Calculated properties

- α-cristobalite SiO₂(101) surface with 4.9 single silanol groups/nm², reaction Al-O-H* + SiH(NMe2)3 → Al-O-SiH(NMe2)2* + HNMe2 (next cycle's ligand exchange; following O-H* + AlMe3 → O-AlMe2* + CH4 and then O-AlMe2* + H2O → O-AlMe(OH)* + CH4 and then O-AlMe(OH)* + H2O → O-Al(OH)2* + CH4; the grafted Al is bonded to one O and one OH of the surface), simulation box cross-sectional area: 1.63 nm2: r2SCAN+rVV10 (remark: the saddle covers only part of the step; the starting surface has a lower form) vibrational zero-point contribution to the energy barrier from the adsorbed state 0.01 eV, ΔZPE‡ relative to the separated reactants 0.01 eV
- gaseous GaC8ClH19N, the monomer of Ga2(NEt2)2(tBu)2Cl2, from the crystal with space group P-1, Z = 1 per primitive cell: rev-vdW-DF2 lowest ω_harm 21 cm-1